Simulation summary

MgRu2Sn2 in P4/mbm; MACE-MPA-0 (machine-learned potential); formation energy: -0.12 eV/atom
Fe2Ga2S5 in P63/mmc; HSE06 (remark: not the ground state; doubtful: it includes the strain energy of another functional's geometry); formation energy: -0.77 eV/atom
InAlSbAs in P3m1; LDA (remark: doubtful: it includes the strain energy of another functional's geometry); formation energy: -0.18 eV/atom
BaCu2SnS4 in P3121; MACE-MPA-0 (machine-learned potential); formation energy: -0.81 eV/atom
SrEuAg2Cu2Ge4 in C222; HSE06; formation energy: -0.35 eV/atom
TiZrTaSe6 in R3, sheet, 1 layer; HSE06+D3(BJ) (remark: doubtful: it includes the strain energy of another functional's geometry); formation energy: -1.03 eV/atom
Ti4ZnN3 in P63/mmc; optB88-vdW; formation energy: -1.55 eV/atom
Ti2Se5S in Pm; rev-vdW-DF2; formation energy: -0.91 eV/atom
YBi2ScO6 in P1; r2SCAN; formation energy: -2.57 eV/atom
Y4BS3 in Cmmm; HSE06; formation energy: -1.84 eV/atom
InPS3Se in P1; PET-OMAD-S+D3(BJ) (machine-learned potential); formation energy: -0.40 eV/atom
Ti2FePt in P4/mmm; PBEsol; formation energy: -0.65 eV/atom
Ba4Sb3As in P1; r2SCAN; formation energy: -1.18 eV/atom
SnSi5C6 in R3; PBEsol+D3(BJ) (remark: doubtful: it includes the strain energy of another functional's geometry); formation energy: -0.07 eV/atom
Cs2SnCl3Br in I4mm; r2SCAN; formation energy: -1.78 eV/atom
Hf2Ti2Te3S3Se2 in P1; rev-vdW-DF2; formation energy: -1.18 eV/atom
MoSeTe in P63mc; r2SCAN (remark: doubtful: it includes the strain energy of another functional's geometry); formation energy: -0.52 eV/atom
MoFe2Pt3 in P4/mmm; HSE06 (remark: doubtful: it includes the strain energy of another functional's geometry); formation energy: -0.46 eV/atom
Y5InSe4 in I4/m; PBEsol; formation energy: -1.59 eV/atom
CuCo2Sn2 in Pmma; PET-OMat-S (machine-learned potential); formation energy: -0.07 eV/atom
Y2ZnIn in Fm-3m; WC (remark: doubtful: it includes the strain energy of another functional's geometry); formation energy: -0.46 eV/atom
TiCu2Ag6 in Immm; PBEsol; formation energy: 0.12 eV/atom
PtAgCu2 in I4/mmm; r2SCAN; formation energy: -0.06 eV/atom
G-phase Ti6Ni7Al16; LDA (remark: doubtful: it includes the strain energy of another functional's geometry); formation energy: -0.59 eV/atom